HfVMo2 (P2/m), Ta substituting for V, 12.5% Ta; RPBE; D(E) averaged from about 0.4 eV below to about 0.4 eV above EF 1.015 states/eV per atom